Computed values

We ran r²SCAN+rVV10 on the reaction Ga-O + H2 → Ga-H + H-O of one molecule with one Ga-O bond in vitreous Ga<sub>2</sub>O<sub>3</sub> (reactant complex, one representative bond of original length 1.92 Å between the attacked Ga (bound to 5 O) and the leaving O (bound to 3 Ga, at 113° and 115° to the bond)) (remark: a learned potential made the glass) and found that its d(Ga–O) between the attacked and leaving atoms is 1.92 Å, its Ga···H separation of the attacked centre and the guest molecule's attacking atom is 3.52 Å, its H–H separation between the attacking and transferring atoms of the molecule is 0.75 Å and its distance of the transferred hydrogen atom from the leaving oxygen atom is 2.93 Å.